DFT results

We ran harmonic transition-state theory on rev-vdW-DF2 on the reaction H2* → 2 H* on Si-terminated C54-TiSi2(111) precovered with 17.6 H per nm² (1.36 nm² cell) (remark: this method missed its lab check on clean surfaces' barriers; the surface itself rearranges; the layer has a lower arrangement that the search missed; the barrier may be too high, as the path starts above the reactants' lowest state; the layer rearranges into a higher form than its reference, and a lower one may exist; the search may have missed a lower arrangement of the layer; may include a further rebuilding of the surface; DFT didn't follow the whole path) and found that its log10(k1/s⁻¹), forward step, T = 200 °C is 5.3, its log10(k1/s⁻¹), forward step, T = 300 °C is 6.3, its log10(k1/s⁻¹), forward step, T = 400 °C is 7.0 and its log10 of the reverse rate constant in s⁻¹ at 300 °C, per site at unit coverages is 6.6.
When Rh(acac)(CO)2(a) → Rh(CO)2(a) + acac(a) on Zn-covered Rh(111), 15.9 Zn per nm² (1.57 nm² cell, acac: acetylacetonate) is calculated with harmonic transition-state theory on rev-vdW-DF2 (remark: this method missed its lab check on clean surfaces' barriers; the saddle is mainly another motion than the bond's breaking; may be too fast, as any rise to the separated fragments isn't counted), the log10(k1/s⁻¹), forward step, T = 200 °C is 11.8, the log10(k1/s⁻¹), forward step, T = 300 °C is 12.1, the log10(k1/s⁻¹), forward step, T = 400 °C is 12.3 and the log10 of the reaction probability per incident gas molecule at 300 °C is 0.0.
We ran harmonic transition-state theory on rev-vdW-DF2 on the elementary step Si3H8* → SiH3SiHSiH3* + H* on the Cl-precovered (8.8 per nm²) Si-terminated RhSi(011) surface of MnP type, axes b < a < c (slab area 1.58 × 10⁻¹⁴ cm² per cell) (remark: this method missed its lab check on clean surfaces' barriers; the barrier may be far too high, as the path may not begin at the reactant's lowest pose; the layer rearranges into a higher form than its reference, and a lower one may exist; the barrier may be too low, as DFT didn't follow the whole path) and found that its log10(k1/s⁻¹), forward step, T = 200 °C is 6.7, its log10(k1/s⁻¹), forward step, T = 300 °C is 7.7, its log10(k1/s⁻¹), forward step, T = 400 °C is 8.4 and its log10 of the unblocked reaction probability per gas-surface encounter at 300 °C (no blocking by the layer) is -5.3.
We ran harmonic transition-state theory on optB88-vdW//rev-vdW-DF2 on cleavage of Si2Cl6* into SiCl2SiCl3* and Cl* on NiSi(111) with Ni/Si termination and 1.9 preadsorbed Cp per nm² (slab area 1.54 × 10⁻¹⁴ cm² per cell) (remark: the same calculation in rev-vdW-DF2 missed its lab check on clean surfaces' barriers; may be too fast, as any rise to the separated fragments isn't counted) and found that its log10(k1/s⁻¹), forward step, T = 200 °C is 6.7, its log10(k1/s⁻¹), forward step, T = 300 °C is 7.7, its log10(k1/s⁻¹), forward step, T = 400 °C is 8.3 and its log10 of the unblocked reaction probability per gas-surface encounter at 300 °C (no blocking by the layer) is -1.4.
When the reaction ZrI2* + H* → ZrI* + HI* on Al-terminated D023-ZrAl3(110) is calculated with harmonic transition-state theory on optB88-vdW//rev-vdW-DF2 (remark: the same calculation in rev-vdW-DF2 missed its lab check on barriers; the path's real top is probably higher; only an estimate, as no saddle converged), the log10 of the site-normalized forward rate constant in s⁻¹ at unit coverages, 200 °C is -7.4, the log10 of the site-normalized forward rate constant in s⁻¹ at unit coverages, 300 °C is -3.7, the log10 of the site-normalized forward rate constant in s⁻¹ at unit coverages, 400 °C is -1.0 and the log10 of the reverse rate constant in s⁻¹ at 300 °C, per site at unit coverages is 13.1.
We ran harmonic transition-state theory on rev-vdW-DF2 on *SiH3I → *SiH3 + *I on the Co/Si-terminated CoSi2(110) facet (remark: this method missed its lab check on barriers; it probably has a faster way to split) and found that its log10(k1/s⁻¹), forward step, T = 200 °C is 11.5, its log10(k1/s⁻¹), forward step, T = 300 °C is 11.7, its log10(k1/s⁻¹), forward step, T = 400 °C is 11.8, its log10 of the reverse rate constant in s⁻¹ at 300 °C, per site at unit coverages is 8.0 and its log10 of the reaction probability per incident gas molecule at 300 °C is 0.0.
We ran harmonic transition-state theory on rev-vdW-DF2 on the reaction HfCpNCl2* → HfCpNCl* + Cl* on Hf/N-terminated HfN(100) (remark: this method missed its lab check on barriers) and found that its log10(k1/s⁻¹), forward step, T = 200 °C is 11.5, its log10(k1/s⁻¹), forward step, T = 300 °C is 11.7, its log10(k1/s⁻¹), forward step, T = 400 °C is 11.8 and its log10 of the reverse rate constant in s⁻¹ at 300 °C, per site at unit coverages is 8.9.
When adsorbed AlCl2I → adsorbed AlCl2 + adsorbed I on θ-CuAl2(101) with Al/Cu termination is calculated with harmonic transition-state theory on RPBE//rev-vdW-DF2, the log10(k1/s⁻¹), forward step, T = 200 °C is 11.6, the log10(k1/s⁻¹), forward step, T = 300 °C is 11.7, the log10(k1/s⁻¹), forward step, T = 400 °C is 11.8, the log10 of the reverse rate constant in s⁻¹ at 300 °C, per site at unit coverages is 10.1 and the log10 of the reaction probability per incident gas molecule at 300 °C is 0.0.
We ran harmonic transition-state theory on RPBE//rev-vdW-DF2 on the reaction Al(C2H5)3* → Al(C2H5)2* + C2H5* on Al-terminated RuAl(100) precovered with 7.4 CO per nm² (1.07 nm² cell) (remark: the layer rearranges into a lower form than its reference; the barrier may be too high, as the path starts above the reactants' lowest state; the surface itself rearranges; the layer rearranges into a higher form than its reference, and a lower one may exist; an earlier saddle may be higher; may be too fast, as any rise to the separated fragments isn't counted; the reactant is unbound in this method, so this means little) and found that its log10(k1/s⁻¹), forward step, T = 200 °C is -3.4, its log10(k1/s⁻¹), forward step, T = 300 °C is -0.7 and its log10(k1/s⁻¹), forward step, T = 400 °C is 1.3.
When NH3* dissociation to NH2* and H* on the Ru(10-15) surface with 1.8 preadsorbed EtCp ligands per nm² (slab area 1.69 × 10⁻¹⁴ cm² per cell) is calculated with harmonic transition-state theory on RPBE//rev-vdW-DF2, the log10(k1/s⁻¹), forward step, T = 200 °C is 4.5, the log10(k1/s⁻¹), forward step, T = 300 °C is 6.0, the log10(k1/s⁻¹), forward step, T = 400 °C is 7.0 and the log10 of the reverse rate constant in s⁻¹ at 300 °C, per site at unit coverages is -1.6.
We ran harmonic transition-state theory on rev-vdW-DF2 on the reaction Ir(EtCp)(cod)* → Ir(cod)* + (EtCp)* on Ir(100) (cod: 1,5-cyclooctadiene) (remark: this method missed its lab check on barriers; DFT didn't follow the whole path) and found that its log10(k1/s⁻¹), forward step, T = 200 °C is 11.4, its log10(k1/s⁻¹), forward step, T = 300 °C is 11.6, its log10(k1/s⁻¹), forward step, T = 400 °C is 11.8, its log10 of the reverse rate constant in s⁻¹ at 300 °C, per site at unit coverages is -23.5 and its log10 of the reaction probability per incident gas molecule at 300 °C is 0.0.
When RuCl4* → RuCl3* + Cl* on Ru/Si-terminated RuSi(110) (CsCl-type) with 4.1 I per nm² already adsorbed (slab area 0.97 × 10⁻¹⁴ cm² per cell) is calculated with harmonic transition-state theory on RPBE//rev-vdW-DF2 (remark: the layer rearranges into a higher form than its reference, and a lower one may exist; an adsorbed state may be short-lived; the saddle has no imaginary mode on a rigid slab; may be too fast, as any rise to the separated fragments isn't counted), the log10(k1/s⁻¹), forward step, T = 200 °C is 5.6, the log10(k1/s⁻¹), forward step, T = 300 °C is 6.8 and the log10(k1/s⁻¹), forward step, T = 400 °C is 7.7.
We ran harmonic transition-state theory on rev-vdW-DF2 on the reaction CH3CH2OH* → CH3CH2O* + H* on Pt(111) (remark: this method missed its lab check on barriers) and found that its log10(k1/s⁻¹), forward step, T = 200 °C is 5.1, its log10(k1/s⁻¹), forward step, T = 300 °C is 6.4, its log10(k1/s⁻¹), forward step, T = 400 °C is 7.3, its log10 of the reverse rate constant in s⁻¹ at 300 °C, per site at unit coverages is 9.8 and its log10 of the reaction probability per incident gas molecule at 300 °C is -4.4.
We ran harmonic transition-state theory on RPBE//rev-vdW-DF2 on the reaction Ni(CH2CHCH2)(Cp)* + H* → Ni(Cp)* + CH3CHCH2* on Al/Ni-terminated NiAl(110) precovered with 10.7 H per nm² (slab area 0.94 × 10⁻¹⁴ cm² per cell) (remark: the path may rise further; only an estimate, as no saddle converged; may be too fast, as any rise to the separated fragments isn't counted) and found that its log10 of the site-normalized forward rate constant in s⁻¹ at unit coverages, 200 °C is 8.6, its log10 of the site-normalized forward rate constant in s⁻¹ at unit coverages, 300 °C is 9.2 and its log10 of the site-normalized forward rate constant in s⁻¹ at unit coverages, 400 °C is 9.6.
When the reaction Ni(iPr-amd)2* → Ni(CH3CH(CH3)NC(CH3)NC(CH3)CH3)(iPr-amd)* + H* on Al-terminated Ni2Al3(10-11) (iPr-amd: N,N'-diisopropylacetamidinate) is calculated with harmonic transition-state theory on optB88-vdW//rev-vdW-DF2 (remark: the same calculation in rev-vdW-DF2 missed its lab check on barriers; the barrier may be far too high, as the path may not begin at the reactant's lowest pose), the log10(k1/s⁻¹), forward step, T = 200 °C is -1.4, the log10(k1/s⁻¹), forward step, T = 300 °C is 1.1, the log10(k1/s⁻¹), forward step, T = 400 °C is 3.0, the log10 of the reverse rate constant in s⁻¹ at 300 °C, per site at unit coverages is -2.0 and the log10 of the reaction probability per incident gas molecule at 300 °C is 0.0.
We ran harmonic transition-state theory on optB88-vdW//rev-vdW-DF2 on BH2I(a) → BH2(a) + I(a) on the Mo(111) facet (remark: the same calculation in rev-vdW-DF2 missed its lab check on barriers; no saddle was found on the path) and found that its log10(k1/s⁻¹), forward step, T = 200 °C is 12.9, its log10(k1/s⁻¹), forward step, T = 300 °C is 13.0, its log10(k1/s⁻¹), forward step, T = 400 °C is 13.1 and its log10 of the reaction probability per incident gas molecule at 300 °C is 0.0.